- FeBi (P6/mmm): r2SCAN+rVV10 heat of formation 0.38 eV atom⁻¹
- Cu3FeRh4O9 (P-6m2): r2SCAN+U heat of formation -1.00 eV atom⁻¹
- Ni5Mn4Al6Ge3O24 (Cm): r2SCAN meta-GGA heat of formation -2.22 eV atom⁻¹
- Sm2YCuO5 (P-6m2): r2SCAN meta-GGA heat of formation -3.18 eV atom⁻¹